Calculated properties

compound, space group, case, method, remark, result, lab value
Li₈SrAl₄, #139, (101) face, DFT (r2SCAN), -, specific surface energy 0.72 J m⁻², -
defect chalcopyrite ZnIn₂Se₄, -, -, "AMSET without the carriers' screening of phonons (r²SCAN's bands fitted to HSE06's, with spin-orbit coupling)", -, "electron mobility at 600 K (AMSET) 105 cm²/Vs; maximum n-type power factor at 600 K (AMSET) 4.0 μW/(cm K²); thermoelectric power from AMSET for 10¹⁹ electrons/cm³ at 600 K -172 uV/K; zT_max (n-type, 600 K, assumed κ_lat) 0.20; μe (AMSET, 600 K, second-best axis) 109 cm²/Vs; inverse electron lifetime due to polar phonons in the impurity-free crystal at 600 K 89.4 per ps", -
orthorhombic LaTiO₃, -, -, DFT (r2SCAN), -, magnetic moment per atom 0.00 μ_B/atom, "LaTiO3 (phase not stated): saturation moment per atom 0.0014 μB (4.2 K, weak ferromagnet)"
CuAuS₃, #15, -, "r²SCAN, with independent particles", -, "k (film, λ = 365 nm) 1.14; n_film(365 nm) 2.63", -
ErCoGe₂, #63, -, DFT (r2SCAN), 4f moments left out, magnetic moment per atom 0.00 μ_B/atom, -
ScGe, Cmcm, -, "phonons alone in r²SCAN, at 300 K", -, "r2SCAN electron mean free path at 300 K, including any spin-orbit correction 8.3 nm; r2SCAN electron-phonon resistivity at 300 K, SOC-corrected where applicable 21.77 μΩ·cm", -
SrCu₂Sb₂, #129, -, DFT (r2SCAN), -, "hyperbolic bandwidth 0.54 eV; CIE 1976 a,b chroma 11; CIELAB lightness 69; CIE a* -3; b* color value (+ yellow, − blue) -10; lowest principal plasma energy 2.50 eV", -
alpha-Zn₂V₂O₇, -, start: HSE06, G0W0@HSE06 (with r²SCAN's spin-orbit coupling added), -, "smallest direct quasiparticle gap from G0W0 on top of HSE06, including SOC 5.26 eV; Eg^dir − Eg (HSE06+G0W0, with SOC) 0.10 eV", -
Y₆ZrO₁₂, #148, (0001) face, DFT (r2SCAN), may be polar, specific surface energy 0.87 J m⁻², -
HgCd4Se5, R3m, -, HSE06+D3, -, heat of formation -0.61 eV/atom, -
Hg₄SeS₃, #160, (112̄3) face, DFT (r2SCAN), -, specific surface energy 0.25 J m⁻², -
ThRhSi3, I4mm, -, "Eliashberg theory (on r²SCAN's linear response, with PBEsol's spin-orbit correction)", -, "electronic heat capacity coefficient calculated with r2SCAN, after any correction for spin-orbit interaction 5.15 mJ/(mol K²); superconducting transition temperature from anisotropic Eliashberg theory in r2SCAN, including any correction for spin-orbit coupling 0.6 K; λep 0.43; Tc (iso. Eliashberg, r2SCAN, incl. any SOC correction) 0.6 K; r2SCAN London penetration depth λL in the clean limit, including any SOC correction 60 nm; clean-limit coherence length (r2SCAN, with any SOC correction) 982 nm", -